α-cristobalite SiO2(101) with 4.9 single silanols per nm², those unreacted O-H bonds that were held in place (5 per cell) around the step O-SiMe3* + SiH2Cl2 → O-SiH2Cl* + SiMe3Cl (earlier: SiMe3(NMe2) binds at O-H and loses NMe2 as HNMe2), 1.6 nm² cell | finite-field PBEsol (remark: not checked against measurements; each bond is taken as a local mode) | summed infrared intensity of their stretches (before the step, field normal to the surface): 21 km/mol
β-Si₃N₄(0001) with 6.0 NH₂/nm² and 6.0 NH/nm², those unreacted N-H bonds that were held in place (19 per cell) around the step N-H* + Hf(MeCp)2Me(OMe) → N-Hf(MeCp)2(OMe)* + CH4, slab model with a cell area of 1.5 nm² | finite-field PBEsol (remark: not checked against measurements; the product may have lower forms; each bond is taken as a local mode) | summed infrared intensity of their stretches (after the step, field normal to the surface): 208 km/mol
(110) surface of silicon covered by hydrogen atoms, those unreacted Si-H bonds that were held in place (9 per cell) around the step H* + H* → H2(g) (at two bonded surface atoms (Si-H and Ge-H)), slab model with a cell area of 1.3 nm² | finite-field PBEsol (remark: not checked against measurements; the product may have lower forms; each bond is taken as a local mode) | summed infrared intensity of their stretches (after the step, field normal to the surface): 64 km/mol